Calculated properties

Crystal; Space group; System; Functional; Remark; Result
Mo₂N; I4₁/amd, No. 141; Au interstitial defect (Auᵢ); r²SCAN; "not checked against measurements; the host's order may not be its lowest; the perfect host can distort, which makes this less sure; a lower, rearranged form of the interstitial may be missing"; solution energy (against bulk Au) 5.64 eV
substitutional tin (Sn_Ga) with additional hydrogen near the a-Al₂O₃/a-InGa₃Zn₂O₈ heterointerface; -; at a depth of 6.3 Å in amorphous InGa₃Zn₂O₈ from interface 1; r²SCAN; "one site in one model; one charge is only metastable; the glass itself may hold the carrier; includes a wider rearrangement of the stack; its depth differs with its charge; the same calculation in HSE06 missed its lab check"; transition level above valence band of amorphous InGa3Zn2O8 (+2/0) 2.51 eV
gaseous CHFBrI; -; name: bromofluoroiodomethane; PBE0-D3(BJ)//ωB97X-D3(BJ); not checked against measurements; "adiabatic ionization energy (the cation is rearranged) 9.52 eV; vertical electron affinity 0.17 eV; adiabatic electron affinity (the anion is in loosely held pieces) 1.39 eV; anion vertical detachment energy (the anion is in loosely held pieces) 3.35 eV"
neodymium-doped HfO₂ in the polar Pca2_1 phase, Nd on 18.8% of cation sites with compensating V_O on 4.69% of O sites; -; stress-free, one Hf₂₆Nd₆O₆₁ SQS, monodomain, 1 = long axis, 3 = polarization direction with fluorite as the nonpolar reference; HSE; "not checked against measurements; the polar phase is strongly distorted"; "elastic constant C44 77 GPa; elastic constant C55 67 GPa; elastic constant C66 87 GPa"
a-InGaZnO (In:Ga:Zn = 1:1:2); -; "Zn atom (bonded to 4 O; 3.47 Å from the defect) at an O vacancy holding one H (charge +1; as H on metal; the missing O was bonded to 1 In, 1 Ga and 2 Zn; nearest metals Zn at 1.9 Å, Ga at 1.9 Å, In at 2.2 Å, Zn at 2.4 Å and In at 3.4 Å)"; r²SCAN; "not checked against measurements; a learned potential made the glass; without the cell's charged background, about 0.2 eV higher per unit of positive charge; with the core hole its sign may differ"; "initial-state Zn 1s binding-energy shift (relative to its element's mean in the defect-free film) -0.10 eV; initial-state Zn 1s binding-energy shift (relative to the same atom without the defect) 0.08 eV"
isolated Ru adatom on a pseudomorphic Pd monolayer on Cu(100); -; -; r2SCAN+rVV10; "not checked against measurements; the adatom is metastable, as it's lower once it enters or rearranges the surface; the adatom is partly embedded, or the surface buckles under it; probably depends on the cell's size; the added element's arrangement is assumed"; "hopping diffusion barrier in the easiest direction 0.536 eV; barrier for exchange with a surface atom 0.742 eV"
Ni; Fm-3m; solute Cd on the (111) surface, unreconstructed, with the A step (close-packed, with a square microfacet), on the vicinal (557) surface with terraces 12.0 Å wide, one Cd per 7.3 Å of step, with Cd as an adatom on the terrace, in an fcc hollow; GGA-PBEsol; converged only to about 0.04 eV; change in the work function from the clean surface's -0.59 eV
gas-phase ligand exchange Pt(MeCp)(CH3)3 + AlH(CH3)2 → PtH(MeCp)(CH3)2 + Al(CH3)3; -; -; PBE0-D3(BJ)//ωB97X-D3(BJ); not checked against measurements; transition-state enthalpy at 298 K (relative to the separated reactants, singlet path, step 2 of 2) -3.3 kJ/mol
gas-phase dissociative ionization e⁻ + AlMe(SiH3) → AlMe⁺ + SiH3 + 2 e⁻; -; -; ωB97M-V//ωB97X-D3(BJ); not checked against measurements; thermochemical threshold energy at 0 K 9.06 eV
the gas-phase dissociative ionization e⁻ + La(SH) → La⁺ + SH + 2 e⁻; -; -; PBE0-D3(BJ)//ωB97X-D3(BJ); "not checked against measurements; an atom's spin-orbit lowering may be too small"; thermochemical threshold energy at 0 K 9.31 eV
wurtzite AlN; P63mc; K on Al's site; HSE; this charge state isn't settled; "distance from the K atom to its nearest neighbour, N (charge +2) 2.33 Å; displacement of the K atom from the lattice site (charge +2) 0.01 Å; distance from the K atom to its nearest neighbour, N (charge +1) 2.32 Å; displacement of the K atom from the lattice site (charge +1) 0.09 Å; distance from the K atom to its nearest neighbour, N (charge -1) 2.29 Å; displacement of the K atom from the lattice site (charge -1) 0.20 Å"
thermal ALD of TiSi2 on Si-terminated C54-TiSi2(111) from TiF4, then Si2Cl6, then H2; -; doses: 10 Pa for 2 s then 100 Pa for 10 s then 100 Pa for 10 s, with 5 s purges; a mean-field microkinetic model on r2SCAN+rVV10//rev-vdW-DF2 (worse than guessing on published processes); "this model missed its lab check; some by-products' volatility is assumed; saturation is unsure, as dense layers rebuild the surface; self-limited growth, off the film's composition; the outcome rests on a by-product's vapour pressure, which is very unsure"; "net Si growth per cycle (400 °C) 0.46 atoms/nm²; net Ti growth per cycle (400 °C) 0.44 atoms/nm²"
thermal ALD cycle Rh(acac)(CO)₂ / purge / O₂ / purge for Rh on Rh(111); -; doses: 10 Pa for 2 s then 100 Pa for 10 s, with 5 s purges, acac: acetylacetonate; a mean-field microkinetic model on rev-vdW-DF2 (worse than guessing on published processes); "this model missed its lab check; depends on steps whose barriers are unknown; the model has no sink for the precursor's carbon, so any that stays limits growth; self-limited growth, with solid C favoured"; net Rh growth per cycle (100 °C) 1.8 atoms/nm²
the reaction TaF* → Ta* + F* on Al-terminated Al3Ta(110); -; -; harmonic transition-state theory on RPBE//rev-vdW-DF2; -; "log10 of the forward rate constant in s⁻¹ (200 °C) 0.5; log10 of the forward rate constant in s⁻¹ (300 °C) 2.6; log10 of the forward rate constant in s⁻¹ (400 °C) 4.1; log10 of the backward rate constant in s⁻¹ (300 °C, per site at unit coverages) 10.2"
α-cristobalite SiO2(101) with 4.9 single silanols per nm²; -; "reaction O-SiH2(NEt2)* + H → O-SiH(NEt2)* + H2 (hydrogen abstraction by a radical; following O-H* + SiH2(NEt2)2 → O-SiH2(NEt2)* + HNEt2; the grafted Si is bonded to one O of the surface), 1.63 nm² cell"; RPBE//r2SCAN+rVV10; not checked against measurements; "adsorption energy before reaction (negative if bound) 0.09 eV; reaction energy (from the separated reactants to the separated products) -0.70 eV; reaction energy (from the separated reactants to the adsorbed products, before desorption) -0.67 eV; desorption energy of the gaseous product -0.03 eV"
Cu(111) (clean) vs. a-SiO₂ (4.1 OH nm⁻²); -; "initial uptake of tetrakis(ethylmethylamido)hafnium after the inhibitor (dimethylamino)trimethylsilane (100 Pa; a full layer wherever it stays), P_prec = 10 Pa"; transition-state theory on rev-vdW-DF2//r2SCAN+rVV10 (no better than guessing on published processes); "this method missed its lab check on sticking probabilities; first steps on ideal surfaces, not a film's selectivity; one patch of a glass that a learned potential made; the slab has a lower form; this approach missed its lab check on selectivity; uptake on Cu(111) may be too high; uptake on SiO2 may be too high"; "log10 of the uptake rate on Cu(111) over that on SiO2 (150 °C) 29.4; log10 of the uptake rate on Cu(111) over that on SiO2 (250 °C) 25.6"